transition-state theory on PBEsol with r2SCAN+rVV10's prefactor gives a single W atom adsorbed at an A-type, square-microfaceted step of Os(0001) (remark: the same calculation in r2SCAN+rVV10 missed its lab check on barriers) a step-down hop rate per path at 25 °C of 1.9e-12 s⁻¹, a step-down hop rate per path at 100 °C of 1.4e-07 s⁻¹, a step-down hop rate per path at 250 °C of 0.052 s⁻¹ and a step-down hop rate per path at 400 °C of 62 s⁻¹.

HSE06 on r2SCAN geometries predicts that an O atom (bonded to 3 Ga; 3.00 Å from the defect) at an O vacancy (charge 0; the missing O was bonded to 3 Ga; nearest metals Ga at 1.6 Å, Ga at 1.8 Å, Ga at 2.1 Å, Ga at 3.1 Å and Ga at 3.3 Å) in amorphous Ga₂O₃ (a-Ga₂O₃) (remark: such values missed their lab check; a learned potential made the glass) has a C_Q (e²qQ/h) of ¹⁷O of 5.70 MHz.

rev-vdW-DF2 predicts that the reaction Ir(EtCp)* + O* → Ir(cyclo[C(CH2CH2)CHCHCHCH])* + OH* on Ir(100) has a stretched C-H bond length in the TS geometry (bond breaking) of 1.40 Å, a length of the forming H-O bond in the transition state of 1.32 Å, a ν_imag of the transition state (magnitude, slab frozen) of 1574 cm^-1, a q_ads(TS), net Bader charge of -0.41 e and a zero-point energy correction to the forward activation energy of -0.15 eV.

r2SCAN+rVV10 with HSE06 band edges predicts that Nb on Zn's site in MgZnSe2 in P-4m2 (an ordered alloy, in the growth that favours it most, with chemical potentials relative to the elements of -0.41 eV for Nb and -0.16 eV for Zn) (remark: not checked against measurements) has a formation energy in the +2 charge state with the Fermi level at the valence band maximum of -0.53 eV, a formation energy in the +1 charge state with the Fermi level at the valence band maximum of 0.28 eV, a formation energy in the 0 charge state with the Fermi level at the valence band maximum of 2.75 eV, a formation energy in the -1 charge state with the Fermi level at the valence band maximum of 5.95 eV and a defect formation energy at mid-gap of 1.75 eV.

DFT-r2SCAN predicts that Co interstitial at the perfect screw (0°) dislocation in germanium in Fd3̄m (Burgers vector 1/2⟨110⟩, line along ⟨110⟩, core structure: glide set, reconstructed with a double period, one defect per 16.1 Å of line) has a dNN(Co), bulk, q = +1 of 2.52 Å, a q_Löwdin(Co), bulk, defect charge +1 of 0.80 e and a Hirshfeld moment on the Co atom in the bulk crystal (q = +1) of 1.75 μ_B.

rev-vdW-DF2 gives the reaction Mo5Si3(s) + MoBr4(g) → 2 Mo3Si(s) + SiBr4(g) (remark: this method missed its lab check, putting depositions too far uphill) an electronic energy change of the reaction, ΔE of -1.40 eV, a thermodynamic driving force as ΔG of reaction at 200 °C, each gas at 1 bar of -1.19 eV, a thermodynamic driving force as ΔG of reaction at 300 °C, each gas at 1 bar of -1.15 eV and a thermodynamic driving force as ΔG of reaction at 400 °C, each gas at 1 bar of -1.11 eV.

rev-vdW-DF2 with HSE06 band edges predicts that the point defect Pdᵢ in alpha-tellurium dioxide (using elemental reference phases for the atomic chemical potentials) (remark: a lower state may be missing; not checked against measurements) has a defect formation energy at mid-gap of 2.34 eV and a favored charge state for the Fermi level at the gap center of 0.00 e.

rev-vdW-DF2 gives the band of the bend of OH bonded to Ga and In (the lower in wavenumber of 2 such; one mode per cell) at the reacting site before the step O-AlCl2* + H2O → O-AlCl(OH)* + HCl (earlier: AlCl3 monomer binds at O-H and loses Cl as HCl) on OH-terminated amorphous InGaZnO₄ (6.9 OH nm⁻²) (supercell cross-section 1.2 nm²) (remark: not checked against measurements; one small patch, and a learned potential made the glass) an integrated IR absorption intensity per cell, polarised along the surface normal of 1.3 km/mol.

r2SCAN + T-matrix and Boltzmann transport gives the point defect Pb_C in 3C-silicon carbide (q = +3, S = 3/2, without phonon–carrier scattering, n_def = 1×10²⁰ cm⁻³) (remark: this method missed its lab check on dopants that give free carriers; leaves out scattering by the defect's spin or reorientation) an average mass-only phonon-defect scattering rate at 2 THz of 5.5 ns⁻¹, an average mass-only phonon-defect scattering rate at 3 THz of 87 ns⁻¹, an average mass-only phonon-defect scattering rate at 4 THz of 940 ns⁻¹, an average mass-only phonon-defect scattering rate at 6 THz of 120 ns⁻¹, an average mass-only phonon-defect scattering rate at 8 THz of 64 ns⁻¹ and an average mass-only phonon-defect scattering rate at 12 THz of 79 ns⁻¹.

DFT-r2SCAN gives niobium in Im3̄m (pure shear stress on the (110) plane in the [001] direction) a G (small strain) of 10.8 GPa.

HSE06 on r2SCAN geometries gives an O atom (bonded to 1 In and 2 Ga; 3.79 Å from the defect) at interstitial H (charge -1; as a hydroxyl; nearest metals Ga at 2.5 Å, Ga at 2.6 Å, In at 2.9 Å, In at 3.1 Å and Ga at 3.3 Å) in a-InGaO (In:Ga = 1:2) (remark: such values missed their lab check; a learned potential made the glass; it may ionize in a larger cell; metals trap two of the electrons, and in HSE06 such forms are almost never as stable as charge +1) a C_Q (e²qQ/h) of ¹⁷O of 4.34 MHz.

r2SCAN molecular dynamics predicts that one impact of a neutral 50 eV Ar atom on a-SiO₂ surface model carrying 1.4 free OH per square nanometre (incident at 55° from the normal, on a line that passes 1.36 Å from O 3.6 Å below the top and 1.60 Å from O 4.2 Å below the top, slab at 0 K) (remark: one trajectory, not a mean; a learned potential made the glass) has a largest depth attained by Ar along the inward normal from the uppermost host atom (negative above it) of 3.45 Å, a minimum projectile–H distance along the trajectory of 2.96 Å, a minimum projectile–O distance along the trajectory of 1.45 Å and a minimum projectile–Si distance along the trajectory of 1.69 Å.

RPBE predicts that Al(111) under 1.5% of biaxial compression has a WF of 4.0 eV.

DFT-HSE06 gives the Hᵢ–N_O complex in cubic indium oxide (μ_tot(q = +3) = 1 μB, μ_tot(q = +2) = 0 μB, q = +3 in a metastable atomic configuration) (remark: it has rearranged away from the named sites; one charge is never the lowest (negative U); the pair isn't bound at some charges) a ΔQ (+3/+2) of 4.33 amu^½ Å and a maximum ionic displacement between the +3 and +2 charge states of 0.71 Å.

transition-state theory on rev-vdW-DF2//r2SCAN+rVV10 gives the etch step CH3F(g) → CH3 (on 3 Ni) + F (on 3 Ni) (CH3F breaking its C-F bond) on clean Ni(111) surface (0.83 nm^2 surface supercell) (remark: not checked against measurements) a log10 of the rate per empty site in s⁻¹ for gas-phase reactant at 1 Torr crossing the barrier at 25 °C of -12.7, a log10 of the rate per empty site in s⁻¹ for gas-phase reactant at 1 Torr crossing the barrier at 250 °C of -5.6, a log10 of the rate per empty site in s⁻¹ for gas-phase reactant at 1 Torr crossing the barrier at 600 °C of -1.5, a log10 of the unimolecular rate constant in s⁻¹ at 25 °C, adsorbed state to transition state of -4.9 and a log10 of the unimolecular rate constant in s⁻¹ at 250 °C, adsorbed state to transition state of 3.0.

LAK on r2SCAN geometries predicts that a Zn atom (bonded to 4 O; 3.29 Å from the defect) at interstitial H (charge -1; as a hydroxyl; nearest metals Zn at 2.4 Å, Zn at 2.4 Å, Ga at 2.5 Å, Zn at 2.9 Å and Zn at 3.1 Å) in a-GaZnO (Ga:Zn = 1:2) (remark: such values missed their lab check; a learned potential made the glass; metals trap two of the electrons, and in HSE06 such forms are almost never as stable as charge +1; includes a lasting rearrangement of the glass) has a ⁶⁷Zn quadrupolar coupling constant C_Q of 18.9 MHz.

DFT-r2SCAN gives an O atom (bonded to 1 In, 1 Ga and 2 Zn; to 1 In, 1 Ga and 1 Zn without the defect; 2.65 Å from the defect) at an O vacancy with one H 2.2 Å away (charge -1; as H on metal; the missing O was bonded to 1 In and 2 Ga; the metals nearest to the vacant site are Ga at 1.0 Å, Ga at 1.8 Å, In at 2.7 Å, In at 3.0 Å and Zn at 3.4 Å) in amorphous In-Ga-Zn oxide (In:Ga:Zn = 2:1:1) (remark: not checked against measurements; a learned potential made the glass; metals trap two of the electrons, and in HSE06 such forms are almost never as stable as charge +1; without the cell's charged background, about 0.2 eV higher per unit of positive charge; with the core hole its sign may differ) an initial-state O 1s core-level binding energy shift relative to the O average in the defect-free film of 0.05 eV and a change in the atom's initial-state O 1s binding energy on introducing the defect of 0.11 eV.

ωB97M-V//ωB97X-D3(BJ) gives the gas-phase ion-pair formation e⁻ + La(SiMe3)Cl2 → LaCl2⁻ + SiMe3⁺ + e⁻ (remark: not checked against measurements) a thermochemical onset at 0 K of 7.23 eV.

DFT-r2SCAN predicts that an O atom (bonded to 4 Zn; 2.75 Å from the defect) at an O vacancy holding one H (charge -1; as H on metal; the missing O was bonded to 1 In and 3 Zn; nearest metals Zn at 1.9 Å, Zn at 2.0 Å, Zn at 2.1 Å, In at 2.2 Å and Zn at 3.1 Å) in a-InZnO (In:Zn = 1:3) (remark: not checked against measurements; a learned potential made the glass; it may ionize in a larger cell; metals trap two of the electrons, and in HSE06 such forms are almost never as stable as charge +1; without the cell's charged background, about 0.2 eV higher per unit of positive charge; with the core hole its sign may differ) has an initial-state O 1s core-level binding energy shift relative to the O average in the defect-free film of -0.37 eV and a change in the atom's initial-state O 1s binding energy on introducing the defect of 0.00 eV.

PBE0-D3(BJ)/SMD//B3LYP-D4 predicts that the aqueous cleavage of the Si-Si bond of SiF3-SiF3 (a cluster model of silicon) by F⁻ (3 further explicit waters, etchant at 1 mol/L, associative path) (remark: this method missed its lab check) has a ΔGRC relative to isolated reactants (T = 25 °C) of 19.9 kJ/mol, a Gibbs free energy at 25 °C of adduct intermediate Int1 referenced to the infinitely separated reactants of -46.1 kJ/mol, a relative free energy ΔG of transition state 2 (Si–F bond making accompanied by 3 H transfers) at 25 °C with the separated reactants taken as zero of -24.0 kJ/mol, a ΔG(separated reactants → adduct Int2) at 25 °C of -66.1 kJ/mol, a relative free energy of TS3 with respect to the isolated reactants (Si-Si bond scission, at 25 °C) of -13.5 kJ/mol and a free-energy change for forming the third intermediate (cleaved bond, new group at the reaction centre) from the separated reactants at 25 °C of -30.6 kJ/mol.

optB88-vdW//rev-vdW-DF2 predicts that the elementary step Ti(CH₂)Cl₃* → TiCl₃* + CH₂* on Ti₅Si₃(0001) with mixed Si/Ti termination (remark: the same calculation in rev-vdW-DF2 missed its lab check; the program warned about an electronic state) has an intrinsic activation energy of the surface step, from the adsorbed reactant of 0.11 eV.

DFT-PBEsol gives the band of the C-H stretch of CH3 bonded to Ru and Si (the 2nd highest in wavenumber of 3 such; one mode per cell) at the reacting site before the step Cl* + SiMe3* → SiMe3Cl (earlier: SiMe3Cl dissociates at its bond to Cl) on clean Ru(0001) surface (supercell cross-section 1.0 nm²) (remark: not checked against measurements) an integrated IR absorption intensity per cell, polarised along the surface normal of 0.3 km/mol.

DD-PBE0 gives interstitial Cl in amorphous In-Zn oxide (In:Zn = 5:1) (remark: a learned potential made the glass; not checked against measurements; a lower hop is often missed; one hop doesn't show how mobile it is) a SD of the lowest hop barrier over sites, Cl hopping at charge -1 of 0.75 eV.

rev-vdW-DF2 predicts that the band of the wag of CH2 bonded to two C (mixed with the bend of CH bonded to two C and Ru; C-C stretch of CH bonded to two C and Ru; one mode per cell) at the reacting site after the step O-H* + Ru(EtCp)(dmpd) → O-Ru(EtCp)* + Hdmpd (dmpd = 2,4-dimethylpentadienyl) on hydroxylated m-HfO₂(1̄11) surface (OH coverage: 2.3 nm⁻² terminal, 2.3 nm⁻² bridging) (supercell cross-section 1.3 nm²) (remark: not checked against measurements; the product may have lower forms) has an integrated IR absorption intensity per cell, polarised along the surface normal of 2.9 km/mol.